DFT results

A surface Rh atom (bonded to 9 Rh, and to C of the adsorbate; 0.1 Å above the adsorbate-free surface's top heavy atom; one of 6 alike) beside reacted W(CO)6 (split into C4O4W (on Rh) and 2 × CO (on Rh)) on bare Rh(111) slab (coverage 1.01 per nm²) was studied in r2SCAN on r2SCAN+rVV10 geometries (remark: other products may be lower), where its ground-state QTAIM charge of Rh equals 0.05 e, its Bader charge on Rh in the core-hole state, including the charge of the hole equals -0.08 e and its range of initial-state Rh 3d5/2 core-level shifts among like atoms (max − min) equals 0.07 eV.